Calculated properties

elementary step SiFCH3* → CH3* + SiF* on CoSi2(110) with mixed Co/Si termination
functional: optB88-vdW//rev-vdW-DF2
remark: the same calculation in rev-vdW-DF2 missed its lab check
activation energy from the adsorbed reactant: 1.02 eV

reaction ScCp3* + H* → ScCp2* + CpH* on Sc/Si-terminated ScSi(010) (axes c < a < b)
functional: optB88-vdW//rev-vdW-DF2
remark: the same calculation in rev-vdW-DF2 missed its lab check; an adsorbate's ring lies on the surface, and has nearly left its metal; the barrier may be far too high, as the path may not begin at the reactant's lowest pose; only an estimate, as no saddle converged
activation barrier with respect to the separately adsorbed reactants: 0.95 eV

α-quartz SiO2 (10-10) slab, vicinal silanol coverage 7.6 nm⁻², etch step (*O)3Si(OH) + H2O(g) → (*O)2Si(OH)2 + *OH (H2O breaking the Si-O back bond, with a neighbouring group of the surface as the proton's relay), simulation box with 1.31 nm² in-plane area
functional: transition-state theory on HSE06-D3(BJ)//r2SCAN+rVV10 with a ωB97M-V cluster correction
remark: r2SCAN+rVV10 missed its lab check on barriers
log10 of the reaction rate per free site in s⁻¹ from the gas phase at 1 Torr and 25 °C: -33.7
log10 of the reaction rate per free site in s⁻¹ from the gas phase at 1 Torr and 250 °C: -18.8
log10 of the reaction rate per free site in s⁻¹ from the gas phase at 1 Torr and 600 °C: -10.8
log10 of the forward rate constant (s⁻¹) at 25 °C, starting from the adsorbed reactant: -32.4
log10 of the forward rate constant (s⁻¹) at 250 °C, starting from the adsorbed reactant: -13.6
log10 of the forward rate constant (s⁻¹) at 600 °C, starting from the adsorbed reactant: -3.6

P on Si's site with added H near the interface of Si3N4 on Si(001), 1.2 Å into the Si from interface 1
functional: HSE
remark: one site in one model; a metastable level; this method missed its lab check
+2/+1 CTL with respect to the VBM of Si: 0.52 eV

interstitial H in amorphous In-Ge-O with an In/Ge atomic ratio of 5/1
functional: DD-PBE0 + transition-state theory with r2SCAN prefactors
remark: a learned potential made the glass; the activation energy is too high, to judge by measurements on In-Ga-Zn oxides
σ(Ea) of the defect diffusivity across samples, q = +1, T = 100–400 °C: 0.19 eV

the reaction Ir(EtCp)(cod)* → Ir(cyclo[CCH2CH2CHCHCH2CH2CH])(EtCp)* + H* on Ir(211) precovered with 7.7 NH per nm², 1.82 nm² cell, cod: 1,5-cyclooctadiene
functional: rev-vdW-DF2
remark: this method missed its lab check on clean surfaces' barriers; the clean surface was searched harder than the layer; it binds differently on the clean surface
transition-state energy relative to that on the clean surface, both referenced to the gas phase: 4.02 eV

cubic AlMo3 in #223, C bound to the Al vacancy, C in 6-fold Mo coordination
functional: PBEsol on rescaled r2SCAN geometries
remark: not checked against measurements
interstitial C–vacancy binding energy without zero-point correction (positive = attractive): 2.05 eV
Eb(C–vacancy) for interstitial C (positive = bound, incl. r²SCAN ZPE): 2.10 eV

a bilayer of SnSSe (S-Sn-Se from the bottom) on SnS2 in AbC BaC stacking, sites lettered from the bottom, anions in capitals, strained to a common lattice
functional: r2SCAN+rVV10
remark: not checked against measurements
E − E(AbC AcB): -3.09 meV per unit cell
vertical separation between the closest atomic planes of neighboring layers: 3.027 angstrom
out-of-plane potential difference (top minus bottom, in vacuum): 289.6 mV
frequency of the shearing vibration between rigid layers: 18.7 1/cm
wavenumber of the rigid-layer breathing mode: 30.6 1/cm
bottom-to-top interlayer electron transfer Δn: 0.53 ×10¹² cm⁻²

initially bare Ge(100), with buckled dimers (p(2×2)), after adsorbing 12.5 S per nm², reaction S(g) → S(surface), 1.28 nm² cell
functional: rev-vdW-DF2//r2SCAN+rVV10
remark: r2SCAN+rVV10 missed its lab check on metals; a rebuilt layer, which a real surface needn't reach
ΔEr averaged over coverage from 0 to this value: -3.91 eV

Mg at the Ir(111)/bcc Ta(110) coincidence interface, solute coverage 1 atom per 0.77 nm², 6:5 coincidence cell, 19.5° rotation, Ta strained 0.8% and -1.3%
functional: GGA-PBEsol
remark: the same calculation in r2SCAN missed its lab check; an idealized interface, with no sites tried inside the Ta; the conductor would break within itself first
Rice-Wang change in cleavage work per impurity atom (negative when embrittling), impurity left on the Ta side of the cleaved interface: 0.27 eV

bare (001) surface of C54-TiSi2, F atom (bonded to C, and to Ti of the surface) of intact adsorbed hexafluoroacetylacetone (enol), θ = 0.64 nm⁻²
functional: r2SCAN ΔSCF on r2SCAN+rVV10 geometries
remark: not checked against measurements; the thin slab distorts; the surface is metastable, as it has a lower form
core-level F 1s binding-energy shift (relative to F bonded to C in gaseous Hhfac, a mean over 3 such atoms, after adding the adsorbate-free surface's work function): -2.37 eV
initial-state part of the F 1s shift (relative to F bonded to C in gaseous Hhfac, a mean over 3 such atoms, after adding the adsorbate-free surface's work function): 0.29 eV
final-state (screening) part of the F 1s shift (relative to F bonded to C in gaseous Hhfac, a mean over 3 such atoms, after adding the adsorbate-free surface's work function): -2.66 eV

reaction CH3C(O)OOH + Si(OH)3(SbH2) → CH3COOH + Si(OH)3(OSbH2) in aqueous solution, pure water as a continuum only, non-dissociated solutes at 1 mol/L
functional: r2SCAN-D4/SMD//B3LYP-D4
remark: checked against only a few measurements
Gibbs free energy of reaction at 25 °C: -419.7 kJ/mol

α-In2Se3-type monolayer GaInSe3 (Se-Ga-Se-In-Se, bottom to top), reversed polarity (4-fold metal at top), cell clamped to the polar one (4-fold metal at bottom)
functional: r²SCAN
remark: not checked against measurements
VBM relative to the vacuum level above: -5.458 eV
E_CBM − E_vac (top side): -4.012 eV

diamond(111), with one H on each top C atom, ordered monolayer of the alkene C10H20 (C-H* + R-CH=CH2 → C-CH2CH2R*, R = octyl), 4.56 molecules per nm², 1 per cell
functional: r2SCAN+rVV10 on rev-vdW-DF2 geometries
remark: not checked against measurements
energy of reaction per attached molecule starting from the unfunctionalised substrate and the gas (negative if downhill): -1.06 eV

third transition state in the aqueous cleavage of the Si-N bond of Si(NH2)(OH)2-NH2 (a cluster model of silicon nitride) by HO2⁻ (keeping its O-O bond), 3 further explicit waters, etchant at 1 mol/L, associative path; at this point: Si-N breaks
functional: B3LYP-D4/C-PCM
Si–N distance to the leaving group: 2.597 angstrom
abs(ν_imag): 82 1/cm

reaction Ni(CO)4* → Ni(CO)3* + CO* on Si-terminated NiSi2(111) precovered with 5.2 CH3 per nm², slab area 1.15 × 10⁻¹⁴ cm² per cell
functional: optB88-vdW//rev-vdW-DF2
remark: the same calculation in rev-vdW-DF2 missed its lab check on clean surfaces' barriers
activation energy from the adsorbed reactant: 0.68 eV